Calculated properties

Formula & Symmetry & Method & Result \\
\hline
CaMgTe2 & I-42d & DFT-HSE06 & theoretical E$_g$ (direct) 3.53 eV; theoretical band gap including spin-orbit coupling 3.29 eV; density 3.42 g/cm3; decomposition energy ΔE$_d$ (compound minus competing phases) 144 meV/atom \\
Cd$_4$As$_2$IF & I$\bar{4}$2m & DFT-HSE06 & theoretical E$_g$ (direct) 1.14 eV; theoretical band gap including spin-orbit coupling 0.86 eV \\
SrGdMnGaO6 & P21 & r²SCAN+U & theoretical E$_g$ (direct) 2.21 eV \\
Fe$_3$MnCs$_4$O$_8$ & P4$_2$/m & DFT-HSE06 & theoretical E$_g$ (direct) 2.74 eV; density 4.91 g/cm3; decomposition energy ΔE$_d$ (compound minus competing phases) 100 meV/atom \\
Bi$_2$PoTe$_2$ & C2/m & r²SCAN+rVV10 & theoretical E$_g$ (direct) 0.48 eV \\
BeB$_4$O$_8$H$_2$ & P2$_1$ & DFT-HSE06 & theoretical E$_g$ (direct) 9.68 eV \\
WAlAuO$_6$ & P2$_1$/c & DFT-r2SCAN & theoretical E$_g$ (direct) 1.69 eV \\
Hf$_2$CuO$_5$ & P$\bar{1}$ & DFT-r2SCAN & theoretical E$_g$ (direct) 1.58 eV \\